Calculated properties

Crystal & Method & Energy from the start [eV] \\
\hline
Si: silicon with 3 Si and 1 H added, in charge state +1, structure f4a220 & r²SCAN & -0.86 \\